HSE06 on r2SCAN geometries run on amorphous oxide with a metal composition of In:Ga:Zn = 2:1:3, H atom (neighbours Zn at 1.69 Å (which has 4 O), Zn at 1.70 Å (3 O); nearest O at 2.51 and 2.64 Å) at interstitial H (charge 0; as H on metal; nearest metals Zn at 1.7 Å, Zn at 1.7 Å, Zn at 2.6 Å, Zn at 2.8 Å and Zn at 3.1 Å) (remark: a learned potential made the glass; this form is never the stable one in HSE06) finished: net s spin on the atom (in its PAW sphere) = 0.142 electrons
r2SCAN ΔSCF on r2SCAN+rVV10 geometries run on adsorbate-free Ru(0001), C atom (bonded to H and 2 C, and to Ru of the surface) of intact adsorbed (benzene)(1,3-cyclohexadiene)ruthenium, at a coverage of 0.99/nm² (remark: its lab check passed, but had no case like this; partly dissociated, with a bond stretched by over 18%; at best metastable, as a reacted form is lower) finished: core-level C 1s binding energy (from the Fermi level, calibrated to one measured line) = 283.66 eV
ωB97M-V/C-PCM//B3LYP-D4 run on the aqueous cleavage of the Si-O bond of SiF3-OSi(OH)F2 (a cluster model of SiO2) by H3PO4, 3 further explicit waters, etchant at 1 mol/L, an alternative to the lowest path found, associative path (remark: this method missed its lab check; the vibrations don't confirm a saddle) finished: Gibbs energy barrier at 25 °C (largest rise from the reactants or any minimum reached first) = 65.0 kJ/mol
PBEsol ΔSCF on r2SCAN+rVV10 geometries run on hydroxylated bixbyite In2O3(111), with 3.4 bridging OH per nm², S atom (in CH3O3S; bonded to 3 O and C) of the adsorbed product of the step OH* + MeSO3H → O3SMe* + H2O, coverage 0.56 per nm² (remark: its lab check passed, but had no case like this; the product may have lower forms) finished: core-level S 2p3/2 binding energy (from the vacuum level of the adsorbate-free surface, calibrated to one measured line) = 172.89 eV
HSE06 + one-dimensional multiphonon theory run on baddeleyite-type HfO2, sulfur substituting for oxygen (SO), O site, CN = 3 (Hf), d_avg = 2.08 Å, M = 1 μB (q = +1), 0 μB (q = 0) (remark: it has rearranged away from the named sites; one charge is never the lowest (negative U); other routes probably dominate; such values missed their lab check badly, and real capture can be far faster) finished: direct multiphonon capture cross-section at 300 K (electron capture at charge +1) = 1.4e-24 cm², direct multiphonon capture cross-section at 450 K (electron capture at charge +1) = 1.3e-22 cm², direct multiphonon capture coefficient at 300 K (electron capture at charge +1) = 1.3e-17 cm³/s
scalar-relativistic r2SCAN run on pair of neutral Rb and I atoms in vacuum, lowest-energy electronic solution found finished: highest occupied orbital energy (1.3 Å apart) = -2.94 eV, highest occupied orbital energy (1.4 Å apart) = -2.48 eV, highest occupied orbital energy (1.5 Å apart) = -3.08 eV, highest occupied orbital energy (1.6 Å apart) = -3.08 eV, highest occupied orbital energy (1.8 Å apart) = -2.95 eV, highest occupied orbital energy (2 Å apart) = -3.39 eV
ωB97X-D3(BJ) run on reactant adduct in the vapor-phase ligand-exchange step MoOF4 + AlH3 → MoH(O)F3 + AlH2F, singlet spin state finished: Mo-F distance (bond that the reaction breaks) = 1.83 Å, Mo-F Mayer bond order (bond that the reaction breaks) = 0.98, Al-H distance (bond that the reaction breaks) = 1.76 Å, Al-H Mayer bond order (bond that the reaction breaks) = 0.39, Mo-H distance (bond that the reaction forms) = 1.86 Å, Mo-H Mayer bond order (bond that the reaction forms) = 0.57
HSE06 on r2SCAN geometries run on amorphous InGaZnO4 cooled from the melt at 3 K/ps, O atom (bonded to 1 In and 2 Ga; 2.69 Å from the defect) at an O vacancy holding one H (charge +1; as H on metal; the missing O was bonded to 2 In and 1 Zn; nearest metals Zn at 2.1 Å, In at 2.1 Å, In at 2.1 Å, Ga at 3.0 Å and Zn at 3.5 Å) (remark: such values missed their lab check; a learned potential made the glass) finished: quadrupole coupling C_Q of ¹⁷O = 4.80 MHz